According to PET-OMat-S (machine-learned potential), MgIr2Sn2 (0001) [P-3m1] (10.8 Å thick) has a surface energy γ of 0.77 J/m2.

According to MACE-MPA-0 (machine-learned potential), Al5P2Sb3 [Imm2] has an E_form of -0.30 eV/atom.

At the SCAN+rVV10 level, Si replacing Al (site 1 of 3) in orthorhombic MnAl6 (1 in every 36 substituted) shows a density of electronic states g(E) within roughly 0.4 eV on either side of the Fermi level of 0.293 states/eV per atom.

According to HSE12, Mg2Ga (10-10) [R32] (4.6 Å thick) has a work function Φ of 3.83 eV.

According to LDA, GdB2 [P6/mmm] has a density of electronic states g(E) within roughly 0.2 eV on either side of the Fermi level of 0.413 states/eV per atom, an avg. Fermi velocity v_F of 5.289 10⁵ m/s, a spin polarization around the Fermi energy of -35.27 % and a highest spin moment of any atom of 7.272 μ_B.

According to r2SCAN, La3In2Ga (10-10) [P-3m1] (18.8 Å thick) has a ⟨d_NN⟩ of 3.253 Å, a film thickness t from the outermost nuclear positions of 17.16 Å and a shortest interatomic distance of 3.155 Å.

At the PBEsol level, a neutral vanadium monovacancy in a sheet of VPO5 (28-atom simulation cell) (remark: doubtful) shows an ionization potential of 7.89 eV.

At the HSE06 level, neutral interstitial O in Y3Zn [P4/mmm] (32-atom simulation cell) shows a density of electronic states g(E) within roughly 0.4 eV on either side of the Fermi level of 0.901 states/eV per atom.

According to PBEsol, MgNb2Ir3 [P4/mmm] has a lowest zone-center optical phonon frequency (negative if imaginary) of 75.14 cm⁻¹.

According to MS-PBEl, Mg7CdSi4 [P-43m] has a power reflection coefficient at 589 nm of 48.21 %, an optical constant n at 589 nm of 5.488, a k (589 nm) of 0.545, an optical constant n at 193 nm of 0.483 and a k (193 nm) of 2.133.

At the r2SCAN level, a neutral In monovacancy in Fe6ZnInN2 [Fm-3m] (40 atoms per supercell, pure elements as reference) (remark: doubtful: it includes the strain energy of another functional's geometry) shows an E_f of 1.03 eV.

At the PBEsol level, a neutral V vacancy in Zr2Ti2VN5 [R-3m] (40-atom cell) shows a density of electronic states g(E) within roughly 0.4 eV on either side of the Fermi level of 0.416 states/eV per atom.

At the PBEsol+SOC level, PtNi3 (010) [C2/m] (3.9 Å thick) shows a surface energy γ of 2.49 J/m2.

According to r2SCAN, FeB-type TiB (110) (4.1 Å thick) has a ⟨d_NN⟩ of 1.955 Å, a film thickness t from the outermost nuclear positions of 3.395 Å and a shortest interatomic distance of 1.710 Å.

According to HSE06, MnPdP [P4/nmm] has a net spin moment of 0.83 μ_B/atom.

At the PBEsol level, FeTeO3F (001) [P21/c] (6.2 Å thick) (remark: not the ground state) shows a surface energy γ of 0.85 J/m2.

At the PBEsol level, the (10-10) surface of La2PtAs2 [P63/mmc] (3.8 Å film) shows a surface energy γ of 1.23 J/m2.

At the rev-vdW-DF2 level, Hf replacing Zr in Zr2ZnN [R-3m] (1 in every 14 substituted) shows a density of electronic states g(E) within roughly 0.4 eV on either side of the Fermi level of 0.496 states/eV per atom.

At the r2SCAN level, Cl replacing Se (site 2 of 2) in Cd5Zn5S8Se2 [Cm] (1 in every 4 substituted) shows a computed largest eigenvalue gap in the neighborhood of the Fermi level of 1.482 eV and a computed occupied-unoccupied gap of 0.000 eV.

At the LDA level, Al3B4N6As [R3m] shows a density of electronic states g(E) within roughly 0.4 eV on either side of the Fermi level of 0.056 states/eV per atom.

At the HSE06+D3(BJ) level, Se replacing S (site 6 of 6) in HfTiPtS6 [P3m1] (1 in every 24 substituted) shows a computed largest eigenvalue gap in the neighborhood of the Fermi level of 0.588 eV and a computed occupied-unoccupied gap of 0.588 eV.

At the PET-MAD-S 1.6 (machine-learned potential) level, BeHg4Te5 (010) [Cm] (6.7 Å thick) shows a surface energy γ of 0.22 J/m2.

At the PET-OMat-S (machine-learned potential) level, Sr2La6Li3Mg [I4mm] shows a bulk modulus B of 21 GPa.

According to HSE06, MoAu5 [Amm2] (remark: doubtful) has a mean atomic volume of 17.2 Å³/atom.

According to r2SCAN, Bi replacing Cd in Cu2CdGeS3Se [Cm] (1 in every 4 substituted) has a lattice parameter a of 7.982 Å, a b-axis lattice constant of 8.037 Å, a lattice constant c of 6.522 Å, an avg. dopant–NN distance (4 neighbors) of 2.743 Å and a change in cell volume per atom of 2.050 %.

According to HSE06, Ni3Ag6In2 [C2/m] has an E_form of 0.10 eV/atom.

At the MACE-MPA-0 (machine-learned potential) level, a neutral Mg monovacancy (5-fold site) in Mg2CuTeO6 [P1] (30 atoms per supercell, pure elements as reference) shows an E_f of 7.22 eV.

According to MS-B86bl, the (10-11) surface of Y3Co2 [P-3m1] (9.8 Å film) (remark: doubtful: it includes the strain energy of another functional's geometry) has a surface energy γ of 1.07 J/m2.

At the TPSSh level, ScAgSnS4 [Imma] shows a mean atomic volume of 22.4 Å³/atom.

According to MACE-MPA-0 (machine-learned potential), I replacing Se in Be3ZnSe4 [P-43m] (1 in every 32 substituted) has a substitution energy of 1.25 eV.

According to PET-OMAD-S (machine-learned potential), Sc replacing Lu in Lu3Au3Sb4 [I-43d] (1 in every 12 substituted) has a substitution energy of 0.21 eV.

At the optB88-vdW level, a neutral Ru vacancy in Sr2RuGa3 [P63/mmc] (36-atom cell, from the pure elements) (remark: doubtful: it includes the strain energy of another functional's geometry) shows an E_f of 1.50 eV.